r2SCAN predicts that Ti5TaFe6 (Cmmm) has a states at Fermi level with spin-orbit coupling of 0.52 per eV per atom and a cohesive energy with spin-orbit coupling of 5.06 eV/atom.

r²SCAN+rVV10 shifted to the HSE06 gap predicts that C₁₄H₈CdN₄O₄ (P2₁/c) has a refractive index at 589 nm (at 38° from a) of 1.68, a refractive index at 589 nm (at 28° from c) of 1.94 and a refractive index at 589 nm (along b) of 1.97.